According to EAM (force field), AlPb [C2/m] has a mean atomic volume of 25 Å³/atom.
According to vdW-DF-C09, selenium-site phosphorus in TaPt₂S₄Se₂ [P-3m1] (1 out of 8) has a density of states N(E) averaged over approximately EF ± 0.4 eV of 0.332 states/eV per atom.
At the PBEsol level, oxygen-site nitrogen (next to 3 Cd and 1 Sn) in CdSnO₃ [C2/m] (dopant: N, 8.33%) shows a net spin magnetization integrated over the cell of 1.001 Bohr magnetons.
According to PBEsol, the (110) NiSiAs surface [F-43m] (slab thickness = 9.9 Å) (remark: doubtful: it includes the strain energy of another functional's geometry) has a surface energy γ of 0.8 J m-2.
According to GFN1-xTB (tight binding), ZrTiSe₃S [Amm2] (remark: doubtful: it relaxed to a cell whose proportions differ from the given one's by over 8%) has a mean atomic volume of 22 Å³/atom.
At the PBEsol level, the neutral carbon vacancy (next to 1 Ge and 3 Si) in ordered Ge₀.₅Si₀.₅C [P3m1] (-1% biaxial (0001) strain, 32-atom supercell, elemental reference states) shows an E_f of 3.5 eV.
At the PBE level, the (11-20) Pb₃SSeTe surface [P3m1] (slab thickness = 8.7 Å) shows a calculated bandgap energy of 1.1 eV.
According to PBE, an ultrathin sheet of Mo₃WS₄Te₄ (remark: doubtful) has an electron affinity of 4.8 eV.